{"formula": "InGaZnO4", "sg": "P2/m", "case": "Mg on Zn's site next to a vacancy of O, with its cations ordered, on the O site with 3 In + 1 Zn neighbours at a mean 2.12 Å, net spin 0 μB at charge +2 and 1 μB at charge +1", "xc": "DD-r2SCAN", "remark": "one charge is never the lowest (negative U); the pair isn't bound at some charges; such values missed their lab check", "Franck–Condon energy EFC in final charge state +2, from the ground-state geometry of initial charge state +1 [eV]": 1.10, "Huang–Rhys factor on the q = +2 potential energy surface, starting from the q = +1 structure": 46, "effective phonon energy ħΩ in charge state +2, along the +2/+1 configuration coordinate [meV]": 20, "effective phonon energy ħΩ in charge state +1, along the +2/+1 configuration coordinate [meV]": 19, "emission FWHM at 0 K for hole capture in charge state +1 [eV]": 0.44}